Computed values

Crystal; Space group; System; Theory; Remark; Result
amorphous In-Ga-Zn oxide (In:Ga:Zn = 1:3:6); -; "O atom (bonded to 2 Ga; 3.88 Å from the defect) at an O vacancy (charge 0; the missing O was bonded to 2 Ga and 1 Zn; nearest metals Ga at 1.3 Å, Ga at 1.7 Å, Zn at 2.3 Å, Ga at 3.1 Å and Zn at 3.1 Å)"; r2SCAN; "not checked against measurements; a learned potential made the glass; with the core hole its sign may differ"; "initial-state O 1s binding-energy shift (relative to its element's mean in the defect-free film) -0.47 eV; initial-state O 1s binding-energy shift (relative to the same atom without the defect) 0.21 eV"
bare RuAl(110); -; "surface Ru atom (bonded to H, 6 Al and 4 Ru, and to C of the adsorbate; level with the adsorbate-free surface's top heavy atom) beside reacted Sn(NMe2)4 (split into C6H18N3Sn (on Al and Ru) and C2H6N (on Al and Ru)), coverage 1.00 per nm²"; PBEsol ΔSCF on r2SCAN+rVV10 geometries; "its lab check passed, but had no case like this; other products may be lower"; core-level Ru 3d5/2 binding-energy shift (relative to the substrate's own line) -0.07 eV
amorphous SiO2 with 4.1 OH per nm²; -; "gain peak (mostly the Si-H stretch of SiH3 bonded to O; the 2nd highest in wavenumber of 3 such) in the infrared difference spectrum (after less before, reacting groups only, field normal to the surface, 20 cm-1 line width) of the step O-H* + SiH3(NiPr2) → O-SiH3* + HNiPr2, 1.5 nm² cell"; r2SCAN+rVV10; "such values missed their lab check in r2SCAN+rVV10; one small patch, and a learned potential made the glass; the product may have lower forms"; harmonic wavenumber 2240 cm-1
WOF4; I4; -; RPBE//rev-vdW-DF2; "has imaginary modes; on a k-mesh that can miss the band edges"; calculated band gap 4.62 eV
amorphous In-Ga-Zn oxide (In:Ga:Zn = 3:2:1); -; "In atom (bonded to 4 O; to 5 O without the defect; 2.61 Å from the defect) at an O vacancy holding one H (charge +1; as H on metal; the missing O was bonded to 2 In and 1 Zn; nearest metals In at 1.9 Å, Zn at 2.3 Å, In at 2.6 Å, Ga at 2.9 Å and Ga at 3.3 Å)"; r2SCAN; "such values missed their lab check, which had only other elements; a learned potential made the glass; includes a lasting rearrangement of the glass"; "quadrupole coupling C_Q of ¹¹⁵In 197 MHz; field-gradient asymmetry η 0.89"
vapor-phase conversion of RhCl(CO)2 and AlH3 into RhH(CO)2 and AlH2Cl by exchange of ligands; -; -; r2SCAN-D4//ωB97X-D3(BJ); not checked against measurements; transition-state enthalpy at 298 K (relative to the separated reactants, singlet path, step 2 of 2) -206.6 kJ/mol
the gas-phase reaction Ta(NtBu)(NMe2)3 + SiH4 → Ta(NtBu)H(NMe2)2 + SiH3(NMe2); -; -; r2SCAN-D4//PBE0-D3(BJ); not checked against measurements; reaction enthalpy at 298 K 53.3 kJ/mol
tetragonal perovskite BaTiO3; -; P at an interstitial site, chemical potentials referenced to the elemental phases; HSE06; "the perfect host is probably unstable at 0 K; a lower state may be missing; an unsure finite-size correction; not checked against measurements"; "formation energy with Fermi level in mid gap 0.00 eV; most stable charge with Fermi level in mid gap 5 e; formation energy with Fermi level at valence band top (charge +5) -8.42 eV"
gas-phase dissociative electron attachment e⁻ + Ge(OH)(OiPr) → Ge(OiPr)⁻ + OH; -; -; PBE0-D3(BJ)//ωB97X-D3(BJ); not checked against measurements; thermochemical threshold energy at 0 K 3.62 eV
GaN; P63mc; ordered alloy formed by replacing 1 out of every 2 Ga atoms with Sc, B4 parent lattice, cell formula GaScN2, cell symmetry P3m1, total charge 0, layered ordering with complete (0001) planes of Sc; r2SCAN; -; "mean lattice constant a (of the host's cell) 3.367 Å; mean lattice constant c (of the host's cell) 5.256 Å; volume change per Sc atom (from the pure host) 5.9 Å³"
MoO(OH)* → MoO2* + H* on Mo(321); -; -; RPBE//rev-vdW-DF2; this method puts whole depositions too far uphill; reaction energy (each species adsorbed separately) -1.26 eV
monoclinic HfO2; P21/c; Pd on Hf's site, with the pure elements as reservoirs; HSE06; "a hybrid suits this metal reservoir poorly; not checked against measurements"; formation energy with Fermi level at valence band top (charge -4) 25.59 eV
low-density a-InGaZnO4 (ρ = 5.24 g/cm³); -; "Ga atom (neighbours O at 1.84, 1.85 and 1.95 Å; H at 1.57 Å; nearest metal Ga at 3.10 Å; 1.57 Å from the defect) at an O vacancy holding one H (charge +1; as H on metal; the missing O was bonded to 2 Ga and 1 Zn; nearest metals Ga at 1.9 Å, Zn at 2.7 Å, Ga at 3.1 Å, Zn at 3.2 Å and Ga at 3.3 Å)"; LAK ΔSCF on r2SCAN geometries; "not checked against measurements; a learned potential made the glass; without the cell's charged background, about 0.2 eV higher per unit of positive charge"; core-level Ga 2p binding-energy shift (relative to its element's mean in the defect-free film) -0.32 eV
amorphous multicomponent oxide with In, Ga and Zn cations in a mole ratio of 1:1:4; -; "O atom (bonded to 1 In, 1 Ga and 2 Zn; 2.99 Å from the defect) at an O vacancy holding one H (charge -1; as H on metal; the missing O was bonded to 1 In, 1 Ga and 1 Zn; nearest metals Ga at 2.0 Å, In at 2.1 Å, Zn at 2.4 Å, In at 3.2 Å and Zn at 3.5 Å)"; r2SCAN; "such values missed their lab check; a learned potential made the glass; it may ionize in a larger cell; metals trap two of the electrons, and in HSE06 such forms are almost never as stable as charge +1"; "quadrupole coupling C_Q of ¹⁷O -1.85 MHz; field-gradient asymmetry η 0.82"
La-doped HfO2/SiO2 on Si(001); -; "Si dangling bond (backed by two Si and one O) (charge 0; spin moment 1 μB; 0.5 Å into the Si from the Si/SiO2 interface at the channel's upper face; nearest its centre are Si at 0.0 Å, O at 1.7 Å and Si at 2.3 Å) in a stack"; PBEsol on HSE06 geometries; "atoms' shifts narrowly missed their lab check; one small model of the interface"; initial-state Si 2p binding-energy shift caused by the defect (mean over 2 atoms 4.2 Å from the defect's centre) 0.00 eV
In-doped layered hexagonal AlN (16.7% of cation sites, layers held flat); -; wz (0001) in-plane lattice, ε∥ = -3%, 1 SQS, Al40In8N48; PBEsol; not checked against measurements; "lattice constant a 3.083 Å; lattice constant c 5.488 Å"
SiHF* → SiF* + H* on the Si-terminated tetragonal MoSi2(112) surface; -; -; optB88-vdW//rev-vdW-DF2; "the same calculation in rev-vdW-DF2 missed its lab check; the surface itself rearranges"; activation barrier from the adsorbed reactant 0.72 eV
symmetric Σ5 [001] tilt grain boundary on the (310) plane of CsCl-type NiAl containing Ti in place of Ni; -; 1.29 solutes per nm² of boundary; r2SCAN + Landauer transport; "this method missed its lab check on pure metals' clean boundaries; what a magnetic solute adds depends strongly on the functional; the functionals differ on the solute's moment; may not be converged"; "specific resistance added to the clean boundary's 0.347 fΩ m²; specific resistance 0.921 fΩ m²; mean electron reflection probability 48.0 %; Landauer conductance per area 0.5206 ×10¹⁵ S/m²"
self-trapped holes (a peroxide at charge +2) in amorphous In-Ga oxide (In:Ga = 3:1); -; on atoms within a few Å of an O site at the top of the valence band, originally bonded to In at 2.05 Å, In at 2.14 Å, In at 2.19 Å; HSE06 (relaxed in HSE06); "a learned potential made the glass; not checked against measurements, and a related check on crystals missed; one site in one model"; "transition level below conduction band (+2/0) 1.06 eV; transition level above valence band (+2/0) 1.17 eV"
a free-standing (112) film of 8 cation layers cut from tetragonal (P42/nmc) ZrO2; -; indexed on a 3.6 × 3.6 × 5.2 Å cell, with 3 × (O added as a peroxide) on each face per 37 Å² cell; r2SCAN+rVV10; "not checked against measurements; rough"; energy of a triplet state above the singlet 3.5 eV
clean W(110); -; "Cl atom (bonded to 3 W of the surface; one of 3 alike) of reacted Si(nPr)Cl3 (split into C3H7Si (on W) and 3 × Cl (on W)), adsorbate coverage of 0.88 per nm²"; PBEsol ΔSCF on r2SCAN+rVV10 geometries; "its lab check passed, but had no case like this; other products may be lower"; core-level Cl 2p3/2 binding energy (from the Fermi level, calibrated to one measured line) 199.70 eV
the gas-phase dissociation Mg(O2CH)2⁻ → Mg(O2CH)⁻ + O2CH; -; -; ωB97M-V//ωB97X-D3(BJ); "not checked against measurements; the ion is at best metastable"; dissociation energy at 0 K 4.55 eV
gaseous SiH3(iPr); -; name: isopropylsilane; ωB97X-D3(BJ); -; "Si-H distance (center to ligand) 1.489 Å; Si-C distance (center to ligand) 1.878 Å; smallest C-Si-H angle 110 degrees; largest C-Si-H angle 111 degrees; smallest H-Si-H angle 108 degrees; largest H-Si-H angle 109 degrees"
bond cleavage in CHNH2* to yield NH2* and CH* on the Si-terminated HfSi(210) slab (bulk cell with b < c < a); -; -; rev-vdW-DF2; not checked against measurements; reaction energy (each species adsorbed separately) -0.30 eV
diamond (C); -; substitutional Cl, charge +1, spin 1, about C2v symmetry, nucleus: C with 4 C at 1.48 to 1.56 Å, 1.48 Å from the atom with the most spin, mean of 4 alike; r2SCAN on HSE06 geometries; -; net spin on the atom (in its Voronoi cell) -0.008 electrons
amorphous In-Zn-O with In:Zn = 1:2; -; "In atom (neighbours O at 2.07, 2.07, 2.09 and 2.14 Å; nearest metal Zn at 3.12 Å; 2.29 Å from the defect) at an O vacancy (charge +1; the missing O was bonded to 2 In and 1 Zn; nearest metals Zn at 1.7 Å, In at 1.8 Å, In at 2.3 Å, In at 3.3 Å and Zn at 3.6 Å)"; HSE06 on r2SCAN geometries; "a learned potential made the glass; this form is never the stable one in HSE06"; "net s spin on the atom (in its PAW sphere) 0.002 electrons; net p spin on the atom (in its PAW sphere) 0.001 electrons; net d spin on the atom (in its PAW sphere) 0.002 electrons"
CH3C* → CH3* + C* on Si-terminated Mo5Si3(110); -; -; harmonic transition-state theory on r2SCAN+rVV10//rev-vdW-DF2; the same calculation in rev-vdW-DF2 missed its lab check on barriers; "log10 of the forward rate constant in s⁻¹ (200 °C) -11.3; log10 of the forward rate constant in s⁻¹ (300 °C) -7.0; log10 of the forward rate constant in s⁻¹ (400 °C) -4.0; log10 of the backward rate constant in s⁻¹ (300 °C, per site at unit coverages) 0.2"
tetragonal P42/nmc HfO2 co-doped with Sc on 3.12% of cation sites and F on 1.56% of anion sites; -; stress-free, Hf31ScO63F SQS supercell, one configuration; r2SCAN+rVV10; not checked against measurements; mean optical permittivity 4.73
amorphous multicomponent oxide with In, Ga and Zn cations in a mole ratio of 5:1:3; -; "Ga atom (bonded to 4 O; 3.20 Å from the defect) at an O vacancy (charge 0; the missing O was bonded to 2 In and 2 Zn; nearest metals Zn at 1.7 Å, Zn at 1.8 Å, In at 2.4 Å, In at 2.7 Å and Zn at 2.7 Å)"; r2SCAN; "not checked against measurements; a learned potential made the glass; with the core hole its sign may differ"; "initial-state Ga 1s binding-energy shift (relative to its element's mean in the defect-free film) -0.16 eV; initial-state Ga 1s binding-energy shift (relative to the same atom without the defect) -0.01 eV"
TiN; Fm-3m; neutral Ti-site vacancy; optB86b-vdW on r2SCAN geometries; not checked against measurements; formation energy (against bulk Ti) 3.46 eV
hydroxylated α-Al2O3(0001), with 15.3 bridging OH per nm²; -; "C atom (in C6H17HfN2O; bonded to 3 H and N; one of 2 alike) of the adsorbed product of the step O-Hf(NEtMe)3* + H2O → O-Hf(NEtMe)2(OH)* + HNEtMe (earlier: Hf(NEtMe)4 binds at O-H and loses NEtMe as HNEtMe), coverage 0.73 per nm²"; r2SCAN ΔSCF on r2SCAN+rVV10 geometries; "not checked against measurements; the product may have lower forms"; "core-level C 1s binding-energy shift (relative to C bonded to 3 H and N in gaseous Hf(NEtMe)4) -1.25 eV; initial-state part of the C 1s shift (relative to C bonded to 3 H and N in gaseous Hf(NEtMe)4) -0.57 eV; final-state (screening) part of the C 1s shift (relative to C bonded to 3 H and N in gaseous Hf(NEtMe)4) -0.68 eV"
Ag solute at the (10-11)[1-210] symmetrical tilt grain boundary in hcp Ru; -; one solute per 0.66 nm² of boundary area; PBEsol; only its sign in r2SCAN was checked against measurements; Rice-Wang change in the work of separation per solute atom (negative if embrittling) (solute at its most stable site on either fracture surface) -1.75 eV